Q: What does transition-state theory on optB88-vdW//r²SCAN+rVV10 give for the reaction Al(iBu)3 → C12H26Al* + H* (by C-H scission; Al(iBu)3 = triisobutylaluminium) on pristine Mo(110) (1.54 nm² periodic slab, gas held at 10 Pa) (remark: r2SCAN+rVV10 missed its lab check on sticking probabilities; a lower path may exist; assumes that the H is carried off; with estimated vibrations)?
A: The log10(net TOF / s⁻¹) at 150 °C, without competing reactions is 4.3, the log10(net TOF / s⁻¹) at 250 °C, without competing reactions is 4.2, the log10(net TOF / s⁻¹) at 350 °C, without competing reactions is 4.2 and the log10(net TOF / s⁻¹) at 450 °C, without competing reactions is 4.1.

Task: estimate the transition-state theory on rev-vdW-DF2//r²SCAN+rVV10 result for the reaction Ru(EtCp)2 → Ru(EtCp)* + EtCp* (Ru(EtCp)2 = bis(ethylcyclopentadienyl)ruthenium) at a full inhibitor layer of trichloro(propyl)silane (bound by Si(nPr)Cl3 → SiC3H7Cl2* + Cl*; 2.0 per nm²) on pristine Cu(111) (1.48 nm² periodic slab, gas held at 10 Pa) (remark: not checked against measurements; a surface atom is drawn up, over an unknown barrier; from a constrained structure, not a true saddle; the final products' energy is unknown; the inhibitors move aside, over an unknown barrier; with estimated vibrations).
Answer: log10(net TOF / s⁻¹) at 150 °C, without competing reactions -22.2, log10(net TOF / s⁻¹) at 250 °C, without competing reactions -18.1 and log10(net TOF / s⁻¹) at 350 °C, without competing reactions -15.2

Q: What does transition-state theory on HSE06-D3(BJ)//r²SCAN+rVV10 give for the reaction [C2H3O2]* + MoO2Cl2 → Cl* + [C2H3O2]MoO2Cl at a full inhibitor layer of acetic acid (bound by AcOH + OH* → C2H3O2* + H2O; 3.4 per nm²), less one molecule per cell, on amorphous SiO2 with 4.1 OH per nm² (1.45 nm² cell, gas at 10 Pa) (remark: not checked against measurements; one patch of a glass that a learned potential made; the slab has a lower form; with estimated vibrations)?
A: The log10(net TOF / s⁻¹) at 250 °C, without competing reactions is -7.1, the log10(net TOF / s⁻¹) at 400 °C, without competing reactions is -5.6 and the log10(net TOF / s⁻¹) at 550 °C, without competing reactions is -4.7.

Task: estimate the transition-state theory on rev-vdW-DF2//r²SCAN+rVV10 result for the reaction [C3H7O]* + MoO2Cl2 → Cl* + [C3H7O]MoO2Cl at a full inhibitor layer of isopropanol (bound by iPrOH + OH* → C3H7O* + H2O; 3.6 per nm²), less one molecule per cell, on amorphous Al₂O₃ with 7.2 OH per 100 Å² of surface (1.11 nm² periodic slab, gas held at 10 Pa) (remark: not checked against measurements; an unconfirmed saddle; one patch of a glass that a learned potential made; the slab has a lower form; with estimated vibrations).
Answer: log10(net TOF / s⁻¹) at 250 °C, without competing reactions 1.4, log10(net TOF / s⁻¹) at 400 °C, without competing reactions 0.9 and log10(net TOF / s⁻¹) at 550 °C, without competing reactions 0.6

Task: estimate the transition-state theory on rev-vdW-DF2//r²SCAN+rVV10 result for the reaction O-H* + HfCp2Cl2 → O-Hf(C5H5)Cl2* + CpH (HfCp2Cl2 = dichlorobis(cyclopentadienyl)hafnium) at a full inhibitor layer of bis(dimethylamino)dimethylsilane (bound by SiMe2(NMe2)2 + H* → SiC4H12N* + C2H7N; 1.7 per nm²), less one molecule per cell, on amorphous HfO₂ with 6.7 OH per 100 Å² of surface (1.19 nm² periodic slab, gas held at 10 Pa) (remark: not checked against measurements; from a constrained structure, not a true saddle; one patch of a glass that a learned potential made; with estimated vibrations).
Answer: log10(net TOF / s⁻¹) at 150 °C, without competing reactions -16.4, log10(net TOF / s⁻¹) at 250 °C, without competing reactions -13.6 and log10(net TOF / s⁻¹) at 350 °C, without competing reactions -11.8

Q: What does transition-state theory on r²SCAN+rVV10 give for the reaction [C2H3O2]* + MoCl5 → Cl* + [C2H3O2]MoCl4* at a full inhibitor layer of acetic acid (bound by AcOH → C2H3O2* + ½ H2; 7.6 per nm²) on bare Ru(0001) (1.57 nm² cell, gas at 10 Pa) (remark: not checked against measurements; each molecule is taken to wait as the bound ion; the adsorbed precursor is ionized, so this holds only at about one per cell; the product can fall back, so it assumes a further step that takes 1 s; with estimated vibrations)?
A: The log10(net TOF / s⁻¹) at 250 °C, without competing reactions is -14.9, the log10(net TOF / s⁻¹) at 400 °C, without competing reactions is -13.3 and the log10(net TOF / s⁻¹) at 550 °C, without competing reactions is -13.4.

Q: What does transition-state theory on optB88-vdW//r²SCAN+rVV10 give for the reaction [C2H3O2]* + Hf(OtBu)4 → OtBu* + [C2H3O2]Hf(OtBu)3 (Hf(OtBu)4 = tetrakis(tert-butoxo)hafnium) at a full inhibitor layer of acetic acid (bound by AcOH + NH2* → C2H3O2* + NH3; 4.3 per nm²) on amorphous Si₃N₄ surface with 4.3 NH₂ nm⁻² and 4.3 NH nm⁻² (1.16 nm² periodic slab, gas held at 10 Pa) (remark: not checked against measurements; a higher saddle may lie on the way; crowded by its periodic images; from a constrained structure, not a true saddle; its edge-sharing tetrahedra may be unusually reactive; one patch of a glass that a learned potential made; the slab has a lower form; with estimated vibrations)?
A: The log10(net TOF / s⁻¹) at 150 °C, without competing reactions is -24.5, the log10(net TOF / s⁻¹) at 250 °C, without competing reactions is -21.1 and the log10(net TOF / s⁻¹) at 350 °C, without competing reactions is -18.9.

Task: estimate the transition-state theory on optB88-vdW//r²SCAN+rVV10 result for the reaction BuCHCH2 → C6H11* + H* (by C-H scission, with the H going to the surface's N; BuCHCH2 = 1-hexene) on bare TiN(100) surface (1.16 nm² periodic slab, gas held at 10 Pa) (remark: r2SCAN+rVV10 missed its lab check on sticking probabilities; crowded by its periodic images; the product can fall back, so it assumes a further step that takes 1 s; with estimated vibrations).
Answer: log10(net TOF / s⁻¹) at 150 °C, without competing reactions -14.9, log10(net TOF / s⁻¹) at 250 °C, without competing reactions -14.7, log10(net TOF / s⁻¹) at 350 °C, without competing reactions -14.6 and log10(net TOF / s⁻¹) at 450 °C, without competing reactions -14.4

Task: estimate the transition-state theory on r²SCAN+rVV10 result for the reaction [C3H8N]* + HfCp(NMe2)3 → NMe2* + [C3H8N]Hf(C5H5)(NMe2)2* (HfCp(NMe2)3 = (cyclopentadienyl)tris(dimethylamido)hafnium) at a full inhibitor layer of trimethylamine (bound by NMe3 → C3H8N* + ½ H2; 3.4 per nm²), less one molecule per cell, on pristine W(110) (1.48 nm² periodic slab, gas held at 10 Pa) (remark: not checked against measurements; a product has no bond to the surface, and might desorb; with estimated vibrations).
Answer: log10(net TOF / s⁻¹) at 150 °C, without competing reactions -28.1, log10(net TOF / s⁻¹) at 250 °C, without competing reactions -24.1 and log10(net TOF / s⁻¹) at 350 °C, without competing reactions -21.4

Q: What does transition-state theory on HSE06-D3(BJ)//r²SCAN+rVV10 give for the reaction O-H* + Hf(NMe2)4 → O-Hf(NMe2)3* + HNMe2 (Hf(NMe2)4 = tetrakis(dimethylamido)hafnium) at a full inhibitor layer of aniline (bound by aniline + OH* → C6H6N* + H2O; 2.7 per nm²), less one molecule per cell, on amorphous TiO₂ with 4.1 OH per 100 Å² of surface (1.46 nm² periodic slab, gas held at 10 Pa) (remark: not checked against measurements; from a constrained structure, not a true saddle; one patch of a glass that a learned potential made; the separated products may be too high; with estimated vibrations)?
A: The log10(net TOF / s⁻¹) at 150 °C, without competing reactions is 4.1, the log10(net TOF / s⁻¹) at 250 °C, without competing reactions is 4.1 and the log10(net TOF / s⁻¹) at 350 °C, without competing reactions is 4.0.

Task: estimate the transition-state theory on HSE06-D3(BJ)//r²SCAN+rVV10 result for the reaction O-H* + MoO2Cl2 → O-MoO2Cl* + HCl at a full inhibitor layer of aniline (bound by aniline + OH* → C6H6N* + H2O; 2.7 per nm²) on amorphous MoO3 with 4.1 OH per nm² (a model of molybdenum's native oxide) (1.46 nm² cell, gas at 10 Pa) (remark: not checked against measurements; from a constrained structure, not a true saddle; one patch of a glass that a learned potential made; with estimated vibrations).
Answer: log10(net TOF / s⁻¹) at 250 °C, without competing reactions -1.4, log10(net TOF / s⁻¹) at 400 °C, without competing reactions -1.4 and log10(net TOF / s⁻¹) at 550 °C, without competing reactions -1.3